(100)-oriented orthorhombic intermetallic Y₆Ir₅ surface [Immm] / r²SCAN / specific surface energy: 1.45 J/m2
YTa3N6 [P21/m], interstitial H / r²SCAN, against HSE06's band edges / formation energy of H_i⁺ at the VBM: -0.46 eV
monoclinic GdGe₂O₇Sc [C2] / r²SCAN (remark: the magnetic order is undecided) / largest atom-resolved magnetic moment: 6.85 μB / saturation magnetization: 0.56 T / magnetic energy difference ΔE = E_other − EFM (lowest-energy other order): 0.0 meV per magnetic atom
tetragonal Bi₂ILaO₄ [P4/mmm] / r²SCAN / formation energy per atom: -2.05 eV atom⁻¹
monoclinic Cu₂Se₂SnTe₂Zn [C2], Naᵢ / the study of a defect (r²SCAN+rVV10, against HSE06's band edges) / mid-gap defect formation energy in the most favourable chemical-potential limit: 1.30 eV / energy to form the interstitial from its elemental reservoir at a mid-gap Fermi level: -0.50 eV
G-phase Al₁₂Mn / r²SCAN / average energy of a set of vacancies: 1.35 eV
beta-NaFeO2-type GaLiSe₂ / r²SCAN+rVV10 / density: 4.22 g/cc / E_hull (compound itself excluded from the hull): -73 meV atom⁻¹ / cohesive energy of the solid: 3.55 eV atom⁻¹ [expt.: density = 4.24 g/cm³ (single crystal, calculated from X-ray cell)]
CaHf3N4 [P63/mmc] / r²SCAN / G: 153 GPa / Young's modulus (Y): 373 GPa
monoclinic INdO₅ [C2/c], F(O) / derived from HSE06, and from the study of a defect (r²SCAN, against HSE06's band edges) / E_f(ionized donor, EF = E_CBM): 2.23 eV
tetragonal silver indium tin selenide (AgInSnSe₄) [I4̄], (110) facet / r²SCAN+rVV10 / specific surface energy: 0.63 J/m2
trigonal titanium nitride (Ti₆N) [P3̄1m], (21̄1̄1) facet / r²SCAN / specific surface energy: 2.12 J/m2
orthorhombic CrFO [Pmmn] / r²SCAN / density: 4.34 g/cc / E_hull (compound itself excluded from the hull): 42 meV atom⁻¹ / cohesive energy of the solid: 5.09 eV atom⁻¹
monoclinic strontium calcium ruthenium oxide (Sr₃CaRu₂O₉) [P2₁/c], (211̄) facet / r²SCAN / specific surface energy: 1.20 J/m2
hexagonal copper lead silicide (Cu₇₂PbSi₂₃) [P6̄m2] / r²SCAN / net magnetic moment μ: 0.00 μ_B/atom
ScMg2Au3 [P-3m1], (10-13) surface / r²SCAN / work function φ: 3.86 eV
tetragonal potassium lithium oxide (KLiO) [P4/nmm] / HSE / computed energy gap: 5.04 eV